DFT results

strained cells' levels (r2SCAN, without spin-orbit coupling) predicts that SrO2 in Cmce (temperature: 600, bands: hse06, carriers: electrons, doping: 21) has an electrons' deformation potential of 1.8 eV.

r2SCAN predicts that Tc3Ni in I4/mmm, #139 has a volume of 13.3 Å³ per atom.

DD-r2SCANH with spin-orbit coupling gives PoS2 in R-3m, #166 a calculated band gap of 0.63 eV.

HSE06 gives dicalcium diarsenate (Ca2As2O7) in Imma, #74 a net moment of 0.00 μB per atom.

r2SCAN+DMFT at 600 K with J = 1 eV and a fixed double counting gives Fe3Rh2Ir3 in P4/mmm (j: 1.0, double counting: fixed, bands: r2scan, kelvin: 600) a resistivity's change with a tenth of the assumed scattering rate of 30 %, a paramagnet's power factor at 600 K by DMFT of 0.0 μW/(cm K²) and a paramagnet's electronic thermal conductivity at 600 K by DMFT of 42.7 W/(m K).

r2SCAN+rVV10 predicts that Cs2CdSiSe4 in Pca2_1, #29 has a density of 4.63 g/cm³, an energy above competing phases of 29 meV/atom and a cohesive energy of 3.36 eV/atom.

r2SCANh predicts that ZnAlON in I4_1md, #109 has an electronic permittivity of 4.54, a lowest optical vibration at Γ of 119 cm⁻¹ and a highest vibration at Γ, with the longitudinal shift of 801 cm⁻¹.

HSE06 predicts that MnGe3O8 in Cmmm has a calculated band gap of 3.16 eV.

r2SCAN+rVV10 predicts that CoTa9O24 in P1 has a bulk modulus of 174 GPa.

r2SCAN gives Mg3Mo5Rh4 in P4/mmm a net moment of 0.00 μB per atom.

HSEsol predicts that Cu2B2Se3S in Pmn2_1, #31 has a net moment of 0.00 μB per atom.

strained cells' levels (r2SCAN, without spin-orbit coupling) gives ZnPdO2 in P4_2/mmc, #131 (temperature: 900, bands: hse06, carriers: electrons, doping: 19) an electrons' deformation potential of 4.3 eV.